## MgZr2Ti (space group P4/mmm, #123), point defect Ti_{i}^0, 36-atom cell, from the pure elements
DFT-PBEsol results
defect formation energy: 2.09 eV

## CuGe2P3 (space group Cc), neutral P vacancy (site 1 of 3), 36-atom cell, from the pure elements
PET-OMAD-S (machine-learned potential) results
defect formation energy: 1.22 eV

## TaMo4S10 (space group Cm, #8), point defect V_{S}^0 (site 5 of 10), 30-atom cell, from the pure elements
r2SCAN+D3(BJ) results
defect formation energy: 3.32 eV

## GeSi2C3 (space group Cm, #8), point defect V_{C}^0 (site 3 of 3), 54-atom cell, from the pure elements
DFT-PBEsol results
defect formation energy: 2.12 eV

## Sr2Au3Zn4Sn (space group P-4m2, #115), point defect V_{Au}^0 (4-fold site), 30-atom cell, from the pure elements
r2SCAN+D3(BJ)+SOC results
remark: doubtful: it includes the strain energy of another functional's geometry
defect formation energy: 1.19 eV

## Ca3Mg2Al (space group P2/m, #10), point defect Mg_{Al}^0, 48-atom cell, from the pure elements
PET-OMat-S (machine-learned potential) results
defect formation energy: 0.30 eV

## La2Rh3PtP4 (space group C222), neutral La vacancy, 30-atom cell, from the pure elements
DFT-HSE06 results
remark: doubtful: it includes the strain energy of another functional's geometry
defect formation energy: 5.50 eV

## Pt5Sn (space group C2/m, #12), point defect B_{i}^0, 36-atom cell, Pt-rich
DFT-HSE06 results
remark: doubtful: it includes the strain energy of another functional's geometry
defect formation energy: -0.66 eV

## NaAlSe2 (space group I-42d, #122), point defect V_{Se}^0, 32-atom cell, from the pure elements
r2SCAN+D3(BJ)-ATM results
defect formation energy: 3.27 eV

## SnGe3 (space group Cmcm), neutral Ge vacancy (next to 2 Ge and 2 Sn), 32-atom cell, Ge-rich
PET-OMat-S (machine-learned potential) results
defect formation energy: 1.66 eV

## Sr2Zn7In (space group P-4m2, #115), point defect V_{Sr}^0, 30-atom cell, from the pure elements
PET-OMat-S (machine-learned potential) results
defect formation energy: 2.60 eV

## Mg3Zn2Sn (space group P4/mmm, #123), point defect Mg_{Sn}^0, 54-atom cell, from the pure elements
DFT-r2SCAN results
remark: doubtful
defect formation energy: 0.06 eV

## TiMoPd6 (space group Pmm2, #25), point defect Mo_{Ti}^0, 32-atom cell, from the pure elements
PET-OMAD-S (machine-learned potential) results
defect formation energy: 2.30 eV

## Sr4RuFe3O12 (space group P4/mmm, #123), point defect V_{Fe}^0 (site 1 of 3), 40-atom cell, from the pure elements
DFT-r2SCAN results
remark: doubtful
defect formation energy: 5.87 eV

## In4BiTe3 (space group I4/mmm, #139), point defect V_{In}^0 (next to 1 Bi and 5 Te), 32-atom cell, from the pure elements
AM05 results
remark: doubtful: it includes the strain energy of another functional's geometry
defect formation energy: 0.80 eV

## CaPtGa (space group P-6m2, #187), point defect V_{Ca}^0, 36-atom cell, from the pure elements
r2SCAN-L results
remark: doubtful: it includes the strain energy of another functional's geometry
defect formation energy: 2.97 eV